DFT results

Calculations on the reaction ScCp2Cl* → Sc(cyclo[CCHCHCHCH])CpCl* + H* on Al/Sc-terminated Al3Sc(111) precovered with 6.9 CH3 per nm² (2.03 nm² cell) with rev-vdW-DF2 (remark: this method missed its lab check on clean surfaces' barriers; the barrier may be far too high, as the path may not begin at the reactant's lowest pose; the surface itself rearranges; the layer rearranges into a higher form than its reference, and a lower one may exist) yield an activation barrier from the adsorbed reactant of 1.84 eV and an energy of the transition state relative to the gas-phase reactant of 1.06 eV.
With rev-vdW-DF2, we obtain for the reaction Al(dmap)Cl2* → Al(dmap)Cl* + Cl* on Al-terminated Ni2Al3(10-11) (dmap: 1-dimethylamino-2-propoxide) (remark: this method missed its lab check) an activation barrier from the adsorbed reactant of 0.05 eV and an energy of the transition state relative to the gas-phase reactant of -2.05 eV.
With RPBE//rev-vdW-DF2, we obtain for the elementary step CHCO* + * → CHC* + O* on Rh(100) an activation barrier from the adsorbed reactant of 1.97 eV.
With rev-vdW-DF2, we obtain for CH<sub>2</sub>C(C)CC* dissociation to CHC(C)CC* + H* on the RuAl(110) surface exposing both Al and Ru (remark: this method missed its lab check) an activation barrier from the adsorbed reactant of 1.05 eV.